{"formula": "α-cristobalite SiO2(101) with 4.9 single silanols per nm²", "case": "etch step (*O)3SiF + HF(g) + NH3(g) → (*O)2SiF2 + *OH + NH3(g) (HF breaking the Si-O back bond, with NH3 as the proton's relay), 1.63 nm² cell", "xc": "ωB97M-V//r2SCAN+rVV10", "remark": "r2SCAN+rVV10 missed its lab check on barriers", "energy barrier from the adsorbed state [eV]": 1.07, "transition-state energy relative to the separated reactants [eV]": -0.37, "reverse reaction barrier with an intermediate as the initial state [eV]": 0.42}
{"formula": "clean monoclinic ZrO2(-111)", "case": "ordered monolayer of the carboxylic acid C12H25NO2 (R-COOH → RCOO* + H*, R = 11-aminoundecyl, H* on a surface anion), grafting density 2.25 molecules/nm², 1 per simulation cell", "xc": "rev-vdW-DF2", "remark": "this kind of calculation missed its lab check", "coating thickness t (highest atom of the surface before coating to highest atom of the monolayer, H ignored) [Å]": 7.2}
{"formula": "monoclinic HfO2", "sg": "P21/c", "case": "Mg on Hf's site next to interstitial Cu, charge 0, spin 1/2, about C1 symmetry, nucleus: O with 1 Cu at 1.90 Å, 2 Hf at 2.08 to 2.16 Å and 1 Mg at 2.27 Å, 1.9 Å from the atom with the most spin", "xc": "r2SCAN on HSE06 geometries", "CQ(¹⁷O) [MHz]": -3.71, "net unpaired spin inside the atomic Voronoi polyhedron [electrons]": 0.107}
{"formula": "W self-diffusion along the Σ9 (221)[1-10] symmetric tilt grain boundary in bcc W", "xc": "PBEsol", "remark": "the same calculation in r2SCAN missed its lab check; may depend on the cell's width", "Em^SIA along [1-10] for W [eV]": 2.28, "Em^SIA along [11-4] for W [eV]": 2.28}
{"formula": "monoclinic (P21/c) ZrO2 with Ba on 3.12% of the cation sites and Mo on 3.12% of the cation sites", "case": "stress-free, one quasi-random Zr30BaMoO64 cell", "xc": "LDA", "remark": "not checked against measurements", "shortest lattice parameter of the pseudocubic cell [Å]": 5.097, "bpc (apc ≤ bpc ≤ cpc) [Å]": 5.204, "length of the longest pseudocubic cell edge [Å]": 5.220}
{"formula": "the reaction cyclo[C(CH2)CCCHCH(O)]* → cyclo[C(CH)CCCHCH(O)]* + H* on Ir(100)", "xc": "harmonic transition-state theory on r2SCAN+rVV10//rev-vdW-DF2", "remark": "the same calculation in rev-vdW-DF2 missed its lab check on barriers", "200 °C forward rate constant, log10(k/s⁻¹)": 5.7, "300 °C forward rate constant, log10(k/s⁻¹)": 7.1, "400 °C forward rate constant, log10(k/s⁻¹)": 8.0, "log10 of the reverse rate constant in s⁻¹ at 300 °C, per site at unit coverages": 7.2}
{"formula": "Sb at the Σ13 (510)[001] symmetric tilt grain boundary in bcc Mo", "case": "one solute atom per 0.76 nm²", "xc": "RPBE", "remark": "the same calculation in r2SCAN missed its lab check", "min E_seg vs. substitutional solute in bulk Mo (E_seg < 0: segregation favored) [eV]": -1.10}
{"formula": "amorphous InGaZnO4 with 6.9 OH/nm²", "case": "band of the O-H stretch of OH bonded to two Zn (one mode per cell) at the reacting site after the step O-H* + O-SiH2(NEt2)* → (O)2SiH2* + HNEt2 (earlier: SiH2(NEt2)2 binds at O-H and loses NEt2 as HNEt2), in-plane cell area of 1.2 nm²", "xc": "rev-vdW-DF2", "remark": "one small patch, and a learned potential made the glass; the product may have lower forms", "mean length of the bonds involved in the stretch [Å]": 0.975}
{"formula": "VN/Al0.86Sc0.14N/VN stack in short circuit ((0001)-oriented wurtzite film, N-terminated (111) electrodes)", "case": "single-domain film of 8 cation layers, zigzag-chain ordering of the minority cation, abrupt interfaces, rocksalt VN coherently strained to the film", "xc": "spin-polarized r2SCAN+rVV10 on geometries relaxed without spin", "remark": "the same calculation in HSE06 missed its lab check; an electrode reconstructed", "n-type Schottky barrier with polarisation pointing away from the interface [eV]": 2.76, "electron Schottky barrier height with polarization pointing toward the interface [eV]": 2.94, "p-type SBH (polarization away from the interface) [eV]": 1.14, "hole Schottky barrier height with polarization pointing toward the interface [eV]": 0.96}
{"formula": "CH2CC adsorbed on Al/Ru-terminated RuAl(110)", "xc": "optB88-vdW//rev-vdW-DF2", "remark": "the same calculation in rev-vdW-DF2 missed its lab check", "formation energy relative to CH4(g) and H2(g) [eV]": 3.54}
{"formula": "out-diffusion of H at Si-terminated MnP-structured RhSi(011)", "case": "b < a < c setting, least strongly bound atom of a 10.1 nm⁻² H adlayer (8/cell), the rest staying adsorbed, lowest-energy site 2.15–4.3 Å deep → lowest-energy site ≤ 2.15 Å deep", "xc": "r2SCAN+rVV10 on rescaled rev-vdW-DF2 geometries", "remark": "not checked against measurements", "overall energy barrier without zero-point correction [eV]": 0.37}
{"formula": "diffusion of the pair of substitutional Cl and a vacancy on N sites along the (11-22) twin boundary in WC-type TaN", "xc": "r²SCAN", "remark": "not checked against measurements; not relaxed in its magnetic state", "excess migration barrier over bulk for the easiest direction [eV]": -0.99, "migration barrier in the easiest direction minus the bulk's, plus the segregation energy [eV]": -6.19}
{"formula": "interstitial Mg in a-SiOₓ with stoichiometry parameter x = 1.75", "case": "cell average, taking the minimum-energy configuration from each cell", "xc": "r2SCAN+rVV10 on r2SCAN geometries", "remark": "not checked against measurements; the glass is a bond-switching model", "E(2+/0) - E_VBM [eV]": 2.17}
{"formula": "amorphous InGaZnO_x (In/Ga/Zn molar ratio 1/1/4)", "case": "Zn atom (bonded to 4 O at 1.90 to 2.09 Å), quenched sample no. 6, free of defects", "xc": "r²SCAN", "remark": "such values missed their lab check; a learned potential made the glass", "C_Q(⁶⁷Zn) [MHz]": 40.8, "asymmetry ηQ of the quadrupole coupling tensor": 0.11}
{"formula": "theta-Al2O3", "case": "point defect Vac_O, oxygen site having 3 aluminum neighbours, mean distance 1.83 Å, excess of spin-up over spin-down worth 0 μB at charge +2 and 1 μB at charge +1", "xc": "r2SCAN + one-dimensional multiphonon theory with HSE06 coupling", "remark": "one charge is never the lowest (negative U); one vibration describes it poorly; the repulsion is overstated; such values missed their lab check badly, and real capture can be far faster", "direct MPE hole capture cross section at 300 K (initial charge +1) [cm²]": 1.2e-22}
{"formula": "AlN(0001) with 3/4 ML of F (1 ML = one per top-layer Al atom)", "case": "C atom (in CH3; bonded to 3 H, and to Al of the surface) of reacted GaMe3 (split into C2H6Ga (on Al and F) and CH3 (on Al)), θ = 1.00 nm⁻²", "xc": "r2SCAN+rVV10", "remark": "the slab has an unscreened polarization field; other products may be lower", "min. C-H bond distance [Å]": 1.09, "d_max(C–H) [Å]": 1.10, "distance from adsorbate C to the bonded surface Al atom [Å]": 1.96, "z coordinate relative to the highest non-hydrogen atom of the slab without adsorbate [Å]": 0.3}